Simulation summary

With HSE06 on r2SCAN+rVV10 geometries, we obtain for Hf₀.₅Zr₀.₅O₂ in the polar orthorhombic Pca2_1 structure with Sc replacing 6.25% of the cations and O vacancies on 1.56% (compensating) and 1.56% (uncompensated) of the O sites (stress-free, one Hf₁₅Zr₁₅Sc₂O₆₂ SQS, homogeneous ferroelectric reversal, oxygen shifting across the cation planes via the Pbcm phase) (remark: not checked against measurements) a barrier height for polarization switching of 182.8 meV per formula unit.
Calculations on F⁻ production by DEA to gas-phase ReF₃ with ReF₂ as the neutral fragment with r2SCAN-D4//ωB97X-D3(BJ) (remark: not checked against measurements) yield a thermochemical threshold at 0 K of 1.61 eV.